DFT results

bare W(110) surface, tricarbonyl(trimethylenemethane)ruthenium adsorbed on a full inhibitor layer of pyridine (bound by pyridine → C5H4N* + ½ H2; 4.7 per nm²), less one molecule per cell,, surface cell area 1.48 nm² / rev-vdW-DF2//r2SCAN+rVV10 (remark: not checked against measurements) / molecular adsorption energy (negative if bound): -0.67 eV
substitutional P on one Al site 1.1 Å below the Al-terminated Al3Ti(110) surface / r2SCAN+rVV10 on rescaled rev-vdW-DF2 geometries (remark: the same calculation in rev-vdW-DF2 missed its lab check on pure metals) / substitution energy (P taken from gaseous PH3 minus 3/2 H2, Al returned to solid Al): -0.61 eV / segregation energy (from the like site 4.0 Å deep, negative if this site is favored): 0.23 eV
defect complex V_O + 2 F near the heterointerface of an amorphous Al2O3 film on amorphous InGaZn4O7, distance from interface 1 into the amorphous Al2O3: 1.9 Å / HISS (remark: one site in one model; a lower structure may be missing; not checked against measurements) / passivation reaction energy (negative if exothermic) exchanging atoms with F2 molecules (Fermi level at mid-gap of amorphous InGaZn4O7): -5.11 eV / passivation reaction energy (negative if exothermic) from 2 HF, releasing H2 (Fermi level at mid-gap of amorphous InGaZn4O7): 0.97 eV
interstitial O in amorphous InGaZnO4, at a site where it rests at charge 0 as a peroxide ion, with O bonded to Ga at 1.98 Å, Zn at 2.23 Å, In at 2.25 Å, and O bonded to Ga at 1.97 Å, Zn at 2.43 Å / r2SCAN (remark: a learned potential made the glass; not checked against measurements, and a related check on crystals missed; a single hole may be bound too weakly; one site in one model) / transition level below conduction band (0/-1): 1.32 eV / transition level below conduction band (-1/-2): 0.99 eV / transition level above valence band (0/-1): 0.04 eV / transition level above valence band (-1/-2): 0.37 eV
a free-standing (011) film of 4 cation layers cut from polar orthorhombic (Pca21) Hf0.5Zr0.5O2, polar axis c, Hf and Zr in alternate planes, with 1 × (F⁻ added on the positive face and O replaced by F on the negative face) per 37 Å² cell / r2SCAN+rVV10 (remark: not checked against measurements) / spacing between cation layers 1 and 2 (counted from the polarization's positive face): 1.354 Å / spacing between cation layers 2 and 3 (counted from the polarization's positive face): 2.053 Å / spacing between cation layers 3 and 4 (counted from the polarization's positive face): 1.551 Å
amorphous Ga-Zn oxide (Ga:Zn = 5:1), Ga atom (with a share of the trapped electrons; neighbours O at 1.84, 1.87 and 1.87 Å; nearest metal Ga at 2.44 Å; 1.49 Å from the defect) at an O vacancy (charge 0; the missing O was bonded to 3 Ga; nearest metals Ga at 1.5 Å, Ga at 1.6 Å, Ga at 2.2 Å, Ga at 3.4 Å and Ga at 3.7 Å) / r2SCAN (remark: such values missed their lab check; a learned potential made the glass) / quadrupole coupling C_Q of ⁷¹Ga: 13.4 MHz / field-gradient asymmetry η: 0.55
α-quartz O2Si, oxygen divacancy (V_O–V_O), charge -1, spin 1/2, about C2 symmetry, nucleus: O with 2 Si at 1.61 to 1.67 Å, 3.61 Å from the atom with the most spin, mean of 2 alike / r2SCAN on HSE06 geometries (remark: in a test radical the isotropic part was over 25% off the all-electron value) / isotropic ¹⁷O hyperfine coupling a: -3.98 MHz / axial ¹⁷O hyperfine coupling b (A∥ = a + 2b): -0.90 MHz
Si-terminated hexagonal MoSi2(10-11) with adsorbed HCO / RPBE//rev-vdW-DF2 (remark: the same calculation in rev-vdW-DF2 missed its lab check) / formation energy (against CH4(g), H2O(g) and H2(g)): 1.80 eV
reaction CoCp(CO)* → Co(CO)* + (Cp)* on Co(0001) / harmonic transition-state theory on RPBE//rev-vdW-DF2 (remark: the saddle has no imaginary mode on a rigid slab; the barrier may be far too high, as the path may not begin at the reactant's lowest pose) / log10 of the forward rate constant in s⁻¹ (200 °C): 0.1 / log10 of the forward rate constant in s⁻¹ (300 °C): 2.4 / log10 of the forward rate constant in s⁻¹ (400 °C): 4.0 / log10 of the backward rate constant in s⁻¹ (300 °C, per site at unit coverages): 9.7
perovskite-structured AgNbO3, fully optimized at 0 GPa, space group P21/c, pseudocubic axes chosen so that a ≤ b ≤ c / PBEsol on r2SCAN+rVV10 geometries (remark: not checked against measurements) / mean Born effective charge of Ag along a: 1.40 e / mean Born effective charge of Ag along b: 1.40 e / mean Born effective charge of Ag along c: 1.41 e / mean Born effective charge of Nb along a: 8.47 e / mean Born effective charge of Nb along b: 8.47 e / mean Born effective charge of Nb along c: 7.83 e
Σ25 (710)[001] symmetric tilt grain boundary in β-Sn / r2SCAN (remark: not checked against measurements; r2SCAN puts another bulk phase lower; a lower structure may exist; may depend on the cell's size; the boundary is a wide layer) / work of separation to the crystal's plain, relaxed faces: 0.68 J/m²
oxygen vacancy in 4:2:3 amorphous In-Ga-Zn oxide (In:Ga:Zn cation ratio), 168-atom model no. 6, EF = E_CBM, chemical potential from ½O2 / HSE06 (remark: a learned potential made the glass; not checked against measurements; corrected for the glass's own relaxation) / lowest formation energy plus long-range migration barrier (charge +2): 3.21 eV
gas-phase reaction ZnMe(CH2Ph) → ZnMe + CH2Ph / a collision-limit estimate on r2SCAN-D4//PBE0-D3(BJ) (remark: not checked against measurements) / log10 of an upper bound on the high-pressure rate constant in s⁻¹ (200 °C): -7.6 / log10 of an upper bound on the high-pressure rate constant in s⁻¹ (300 °C): -3.1 / log10 of an upper bound on the high-pressure rate constant in s⁻¹ (400 °C): 0.1
AlN in the NaCl (B1) structure containing 16.7% calcium and 16.7% silicon on the metal sites, zero stress, one Al32Ca8Si8N48 special quasirandom structure (SQS) / HSE06 on r2SCAN+rVV10 geometries (remark: this method missed its lab check) / calculated band gap (counting any defect levels): 4.04 eV
gas-phase dissociative ionization e⁻ + As(OEt) → As + OEt⁺ (rearranged) + 2 e⁻ / CCSD(T)//ωB97X-D3(BJ) (remark: not checked against measurements) / thermochemical threshold energy at 0 K: 8.97 eV
gas-phase reaction e + SnCl2I2 → SnCl2I + I⁺ + 2e / PBE0-D3(BJ)//ωB97X-D3(BJ) (remark: not checked against measurements) / thermochemical threshold energy at 0 K: 12.71 eV